Q: What does PBEsol give for Sc2RhZn in P4/mmm, #123?
A: The frequency of the lowest Γ-point optical mode (negative values denote imaginary frequencies) is 120.7 cm-1, the phonon resistivity ρph parallel to c at room temperature is 15.37 μΩ·cm, the λe-ph is 0.298 and the mean free path of electrons at room temperature is 8.143 nm.